Computed values

| crystal | symmetry | system | method | calculated band gap [eV] |
|---|---|---|---|---|
| SrPtSO6 | P312 | - | r2SCAN+D3(BJ)-ATM | 2.71 |
| Na2Pd3O4 | Immm | - | HISS | 3.01 |
| Sr2CuAg | P4/mmm | - | HISS | 0.00 |
| Li4CuNBrCl | Imm2 | +1% biaxial strain in the (010) plane, other dimensions held | PBEsol | 1.04 |
| RaSr2S3 | P-3m1 | - | PBEsol | 2.16 |
| CsTlPdS2 | Cm | - | HSEsol | 1.22 |
| La4O | Pm-3m | - | LDA (VWN) | 0.00 |
| LaPdGa2Al4 | P4/mmm | - | HSE06 | 0.00 |
| Nb4Pt | I4/m | - | r2SCAN | 0.00 |
| Ti3Mo2 | R-3m | +2% equibiaxial strain in (0001), other strain components zero | r2SCAN-L | 0.00 |
| Al3Ga2PAs4 | Imm2 | - | HSE06 | 2.05 |
| Bi6O8S | R-3 | - | DD-r2SCANH | 3.18 |
| ZnCd3S4 | P63mc | - | r2SCAN+D3(BJ)-ATM | 1.84 |
| SrZn2Y | Fm-3m | - | PBEsol | 0.00 |
| Mg3BN3 | P4/mmm | - | HSE06 | 1.32 |
| Al2GaBAs4 | Pmm2 | - | HSE06 | 1.34 |